Simulation summary

| crystal | symmetry | case | functional | remark | result |
|---|---|---|---|---|---|
| AlHg2AgTe4 | I-42m | Ga atom occupying a Hg lattice site, 1 of 8 replaced | sX-LDA | doubtful | cell spin magnetic moment 1 μB |
| Zn2HgCdTe4 (010) surface | Cm | t_film = 4.4 Å | PBEsol+D3(BJ) | - | electron affinity (EA) 3.03 eV |
| Cr6W7 (10-11) surface | R-3m | t_film = 8.2 Å | DFT-r2SCAN | - | average distance from each atom to its closest neighbor 2.400 Å; film thickness measured between the outermost atomic centers 7.210 Å; shortest interatomic contact 1.986 Å |
| Ti2Zr2GeSi | P4mm | - | vdW-DF-cx | - | density of electronic states g(E) within roughly 0.4 eV on either side of the Fermi level 0.836 states/eV per atom |
| SrB2MnO6 | R-3 | N substituting for O, 1 in 24 | PBEsol+DMFT | - | maximum long-time d-shell magnetic moment in the paramagnetic phase 2.992 μB; maximum short-time (τ = 0) d-shell moment 3.181 μB |
| MgHN (110) surface | Ama2 | t_film = 8.8 Å | DFT-PBEsol | - | VBM depth below vacuum 4.54 eV |
| In2Sr3As4 (110) surface | C2/m | t_film = 12.1 Å | DFT-r2SCAN | - | VBM depth below vacuum 3.73 eV |
| A15 AlMo3 | - | - | v2-sregTM | - | density of electronic states g(E) within roughly 0.4 eV on either side of the Fermi level 0.446 states/eV per atom |